Computed values

## ordered Ba1.5Sr0.5CaWO6 in P1
r2SCAN meta-GGA results
formation enthalpy: -3.06 eV per atom

## Na2CaNiF6 in P21/c
r²SCAN+U shifted to the HSE06 gap results
n(0): 1.43
high-frequency dielectric constant: 2.04
n(589 nm): 1.44
optical anisotropy Δn in the long-wavelength limit: 0.003
optical anisotropy Δn (589 nm): 0.003
Abbe number (νd): 86

## Cu2CoSnSe4 in I-4
r2SCAN meta-GGA results
Co-site Vzz: -0.84 ×10²¹ V/m²
EFG asymmetry parameter η at the Co site: 0.07
absolute value of the nuclear quadrupole coupling constant of cobalt: 8.57 MHz
highest pure quadrupole resonance frequency of cobalt: 1.84 MHz
Sn-site Vzz: -0.60 ×10²¹ V/m²
EFG asymmetry parameter η at the Sn site: 0.10

## YIr2B2 in Fddd
r2SCAN meta-GGA results
unscreened Drude plasma energy: 4.19 eV
minimum unscreened ħω_p over polarizations: 3.45 eV
lowest bulk plasmon energy: 17.38 eV
fraction of incident sunlight absorbed by an opaque specimen: 52 %
T_lum (film thickness 10 nm): 37 %
width of the energy range where the principal components of Re ε differ in sign: 0.00 eV